First-principles data

- a-InGaZnO (In:Ga:Zn = 5:1:3) with one O atom replaced by Cl: HSE06 (remark: a learned potential made the glass; not checked against measurements; the sites that gave a value needn't be typical) standard deviation over sites of the reaction energy of filling the O vacancy (from ½Cl2, charge 0 when empty and +1 when filled, Fermi level at the conduction band minimum) 0.67 eV, standard deviation over sites of the reaction energy of filling the O vacancy (from ½Cl2, charge +2 when empty and +1 when filled, Fermi level at the conduction band minimum) 1.02 eV